Within HSE06, triclinic CsPr(CO3)2 (space group P-1, triclinic) (remark: 4f levels left out) is found to have a calculated direct band gap of 6.52 eV.

monoclinic Bi4(Te2O10)(IO3)2Cl2 (space group Cc, monoclinic) was studied in r²SCAN, where its calculated direct band gap equals 3.55 eV and its calculated Eg (with SOC) equals 3.11 eV.

triclinic C12H10Cl2N2O6 (space group P-1, triclinic) was studied in r2SCAN+rVV10, where its calculated direct band gap equals 3.09 eV.

Tl2Ag2NpSe4 (space group C2/m) was studied in HSE06, where its calculated direct band gap equals 1.60 eV.